DFT results

GGA-PBEsol predicts that the (001) surface of TaNbWMo3 [P21/m] (8.5 Å film) has an E_vac − EF of 4.19 eV. HSE gives the point defect Pt_Ge (q = 0) (next to 1 Ni and 8 Pt) in NiPt5Ge3 [Cm] (27-atom host supercell, chemical potentials taken from the elemental phases) (remark: doubtful: it includes the strain energy of another functional's geometry) a formation energy of 2.33 eV.